| Crystal | Space group | Case | Method | Remark | Magnetic moment [μB/atom] |
|---|---|---|---|---|---|
| CeCuOTe | P4/nmm | (100) surface, 4.0 Å film | PBEsol+SOC | - | 0.24 |
| AuSnU(112̄0) slab | P6₃/mmc, #194 | 5.0 Å film | PBEsol+SOC | doubtful: the cells may be in different spin or electronic states, so their differences needn't come from the stated change | 0.96 |
| CrSb3Se6S2 | C2/m | - | mBEEF | - | 0.18 |
| Fe₂LaSi | R3̄m, #166 | - | GGA-PBEsol | - | 0.60 |
| F₆Mn₂Sr(0 1 0) slab | C2/m, #12 | 4.1 Å film | GGA-PBEsol | not the ground state | 1.11 |
| RuTlF6 | R-3m | (11-20) surface, 7.7 Å film | optPBE-vdW | - | 0.38 |
| Mn₃Mo₂V | P4/mmm, #123 | - | r²SCAN | doubtful | 0.53 |
| BiBrMnSe₂ | - | (001) slab, about 13 Å thick, with In for the outermost Bi | HSE12 | - | 0.80 |
| Ge₂HoNi(0 0 1) slab | Cmcm, #63 | 4.1 Å film | GGA-PBEsol | - | 0.92 |
| HoRu2Si2 | I4/mmm | (100) surface, 4.1 Å film | r²SCAN | - | 0.71 |
| Cu₂La₃Sn₂(1 0 0) slab | Immm, #71 | 8.8 Å film | HSE | - | 0.15 |
| Co₃Ni₂Pd(112̄0) slab | P6̄m2, #187 | 7.6 Å film | r²SCAN+rVV10 | - | 1.30 |